First-principles data

When the strontium–sulfur complex (Sr_{Hf}–S_{O}) in monoclinic HfO2 (charge -1, spin 1/2, on the O site with 3 Hf at a mean 2.08 Å, about C1 symmetry, nucleus: O with 3 Hf at 2.06 to 2.25 Å and 1 S at 2.33 Å, 2.33 Å from the atom with the most spin) is calculated with HSE06 (remark: this charge is never the stable one), the ¹⁷O principal hyperfine coupling constant (smallest in magnitude) is -10.8 MHz, the intermediate-magnitude principal value of the ¹⁷O hyperfine tensor is -11.6 MHz, the oxygen-17 hyperfine interaction tensor eigenvalue farthest from zero is -154 MHz and the core-polarisation term of the isotropic ¹⁷O HFCC is 40.8 MHz.

We ran HSE06 on the hafnium–carbon complex (Hf_{Al}–C_{O}) in alpha-Al2O3 in R-3c, No. 167 (charge 0, spin 1/2, about C1 symmetry, nucleus: O with 4 Al at 1.86 to 1.97 Å, 2.63 Å from the atom with the most spin) and found that its ¹⁷O principal hyperfine coupling constant (smallest in magnitude) is -19.1 MHz, its intermediate-magnitude principal value of the ¹⁷O hyperfine tensor is -19.1 MHz, its oxygen-17 hyperfine interaction tensor eigenvalue farthest from zero is -35.5 MHz and its core-polarisation term of the isotropic ¹⁷O HFCC is 3.97 MHz.